Computed values

LDA run on SnNi6Cr (P4/mmm) finished: total magnetic moment per atom = 0.22 μ_B/atom
HSE run on GaFeInF6 (C2), ↑↑ spin arrangement finished: total magnetic moment per atom = 0.44 μ_B/atom
rev-vdW-DF2 run on Sn2NbS6 (C2/m), -1.5% [001] uniaxial strain finished: cell volume per atom = 22.0 Å³/atom
r²SCAN run on lanthanum zirconium oxide (P21) finished: lowest zone-centre optic mode frequency (negative when imaginary) = 50.37 cm⁻¹, average ε_∞ = 4.447, orientationally averaged refractive index in the long-wavelength limit = 2.109
WC run on Al4Co3Ni (P4/mmm) (remark: doubtful: it includes the strain energy of another functional's geometry) finished: E_f = -0.61 eV atom⁻¹
HSE run on WMg3N4 (C2/m), under biaxial strain of -0.5% in the (001) plane finished: first-shell W bond distance (max.) = 1.889 Å, lattice strain perpendicular to the (001) planes = 0.468 %
r²SCAN run on Al5Cu3 (C2/m), external pressure of 8 GPa finished: cell volume per atom = 13.1 Å³/atom
HSE06+D3(BJ) run on SnI2O3S2 (P3121) finished: computed direct band gap = 2.076 eV
GGA-PBEsol run on B2 MnRh (remark: not the ground state) finished: total magnetic moment per atom = 0.00 μ_B/atom
GGA-PBEsol run on AlZn2AgLa4 (C2/m), R-3m ordering finished: density of states within about 0.4 eV of the Fermi energy = 0.925 states/eV per atom
HSE run on MgCdGe (F-43m) finished: E_f = -0.12 eV atom⁻¹
PET-MAD-S 1.6 (machine-learned potential) run on AgTiHfMg (P4mm) (remark: without LO-TO splitting) finished: ω_max(Γ) = 236 cm⁻¹
GFN1-xTB (tight binding) run on AuCuAg12 (Cmmm), +1% [100] uniaxial strain finished: cell volume per atom = 18.6 Å³/atom
r2SCAN+D3(BJ) run on Ti2TaS4Se2 (P3m1) finished: density of states within about 0.2 eV of the Fermi energy = 0.510 states/eV per atom
r²SCAN run on NbVO5 (Cc) finished: shortest bond length from O to its first coordination sphere = 1.631 Å, first-shell O bond distance (max.) = 2.163 Å
r2SCAN+rVV10 run on stannous telluride (Pnma), +0.5% [010] uniaxial strain finished: E_strain = 0.092 meV/atom, axial stress under uniaxial loading (tensile positive) = 0.176 GPa
GGA-PBEsol run on Pd2PtMn (P4/mmm), fixed MnPtNi2 cell finished: computed band gap = 0.00 eV
rev-vdW-DF2 run on IrBa2O4 (I4/mmm), under biaxial strain of -2% in the (001) plane finished: density of states within about 0.2 eV of the Fermi energy = 0.509 states/eV per atom, E_strain = 12.33 meV/atom, average in-plane stress (tensile positive) = -6.878 GPa
HSE run on Al2TaHf3C2 (P-6m2) (remark: doubtful: it includes the strain energy of another functional's geometry) finished: E_f = -0.79 eV atom⁻¹
optB86b-vdW run on ordered In0.875Ga0.125Se0.625S0.375 (P3m1) finished: electron effective mass m* = 0.16 m0
PET-OMat-S (machine-learned potential) run on Cu2CoPbSe4 (I-42m) finished: cell volume per atom = 23.6 Å³/atom
GGA-PBEsol run on ordered Hf0.5Zr0.5B2 (P6/mmm), under biaxial strain of -1% in the (10-10) plane finished: cell volume per atom = 9.7 Å³/atom
LDA run on elemental iron (Fm-3m) (remark: doubtful) finished: maximum local spin moment = 0.000 μ_B; vs expt.: Fe (γ (fcc)): ordered moment 0.7 μB (for Fe, precipitates in fcc copper, 1.5-4.6 K, neutron diffraction)
HSE run on PbSr4S5 (I4/m) finished: computed band gap = 3.05 eV
r²SCAN run on LuSrF5 (C2/c) finished: D_calc = 6.401 g/cm³, ⟨d_NN⟩ = 2.266 Å, unit cell dimension a = 4.259 Å, b-axis length = 15.52 Å, lattice parameter c = 5.622 Å, cell angle beta (conventional cell) = 93.11 deg
GGA-PBEsol run on ordered Sn0.125Ge0.125Si0.75 (I-4) finished: computed band gap = 0.41 eV
HSE run on HfAg2MgSe4 (I-4) finished: incompressibility = 46 GPa
BEEF-vdW run on AlPdU (P-62m) finished: computed band gap = 0.00 eV
LAK run on PtIrBaSe6 (P312) finished: computed band gap = 0.00 eV
PET-OMat-S (machine-learned potential) run on ZnSc2 (I4/mmm) finished: E_f = -0.23 eV atom⁻¹
MACE-MPA-0 (machine-learned potential) run on r-Al2Ti, under biaxial strain of -2.4% in the (100) plane finished: E_strain = 11.76 meV/atom, average in-plane stress (tensile positive) = -5.173 GPa
LDA run on TiCoSi (P-62m), -4.5% biaxial strain in the (10-10) plane finished: density of states within about 0.2 eV of the Fermi energy = 0.827 states/eV per atom